La4Pd2Zn2BC (I4/mmm) by HSE06 -> density of states within about 0.2 eV of the Fermi level 0.471 states/eV per atom
trigonal C3Ta2V4 (P3m1) by r²SCAN -> density of states within about 0.2 eV of the Fermi level 0.352 states/eV per atom
tetragonal Au4La (I4/mmm) by LDA -> density of states within about 0.2 eV of the Fermi level 0.357 states/eV per atom
tetragonal CuIr2Ni (I-4m2) by r2SCAN+rVV10 -> density of states within about 0.2 eV of the Fermi level 0.878 states/eV per atom, mean Fermi velocity 3.276 10⁵ m/s
MnCo3Ga4 (P4/mmm) by rVV10 -> density of states within about 0.2 eV of the Fermi level 0.445 states/eV per atom, spin polarisation near the Fermi level -0.14 %, largest spin moment on one atom 2.413 μB
L12 CuPt3 by HSE06 -> density of states within about 0.2 eV of the Fermi level 0.600 states/eV per atom
Zn5Ag (P4/mmm) by LDA -> density of states within about 0.2 eV of the Fermi level 0.318 states/eV per atom
trigonal Fe2Si (P-3m1) by r²SCAN (remark: doubtful) -> density of states within about 0.2 eV of the Fermi level 0.347 states/eV per atom, spin polarisation near the Fermi level 61.86 %, largest spin moment on one atom 2.801 μB